Computed values

At the SCAN level, MgCd2STeSe (space group C2/c) (remark: doubtful: it includes the strain energy of another functional's geometry) shows a mixing enthalpy with respect to Immm MgCd2SSe2 and Immm MgCd2STe2 of 7.903 meV atom⁻¹.

At the DFT-r2SCAN level, Cd4Mg2S2Se3Te (space group No. 5) shows a mixing enthalpy with respect to Immm MgCd2SSe2 and Immm MgCd2STe2 of 7.135 meV atom⁻¹.